Compound & Symmetry & Method & Density ρ [g/cm^3] \\
\hline
AgSe4SnTe & Imma, #74 & r2SCAN+rVV10 & 5.92 \\
Bi3ScO7 (bismuth scandium oxide) & C222_1, #20 & r²SCAN & 8.35 \\
intermetallic LaAu2In2 & P4/nmm, #129 & r²SCAN & 10.5 \\
MoO6Si2 & C2/c, #15 & r2SCAN+U & 3.73 \\
TlReO2F4 & P-421m & r2SCAN+rVV10 & 5.96 \\
U(P2S6)2 & I41/a & r2SCAN+rVV10 & 3.02 \\
Ca2NiPd4Ge3 (calcium nickel palladium germanide) & P-4m2, #115 & r²SCAN & 7.19 \\
Pb3V2O8 & R-3m & r²SCAN & 7.49 \\